Calculations on Ru3Co2Si5 (space group R-3m) with r2SCAN yield a V/N of 12 Å³ per atom.
With WC, we obtain for La4Ni8AgHgSb6 (space group I-42m) an electronic density of states near the Fermi level (within about 0.4 eV) of 0.592 states/eV per atom.